Computed values

PET-OMat-S (machine-learned potential) gives FeCoMnNi in Pmmm a formation energy of 0.03 eV/atom. PBE predicts that the Co-Zn compound Co3Zn2 in R-3m, #166 (spins ferromagnetic) has a formation energy of 0.04 eV/atom.